With r²SCAN, we obtain for La2Pt4SnSi3 in P-4m2, #115 an interband ε2 (3 eV) of 7.9 and an interband ε2 (5 eV) of 8.1.

Calculations on Hf3Ni2Rh in Cmmm, #65 with r²SCAN yield an absorption of a small sphere in water (400 to 700 nm) of 17 μm²/μm³ and an absorption of a small sphere in water (700 to 1350 nm) of 6.2 μm²/μm³.

With r²SCAN, we obtain for PtCu4Au5 in P4/mmm, #123 a resistivity times mean free path along worst axis of 11.8 ×10⁻¹⁶ Ω m².

With r²SCAN, we obtain for Li3MnPu2S6 in C2/m, #12 a magnetisation of 0.20 T and a spin polarisation at Fermi level of 100 %.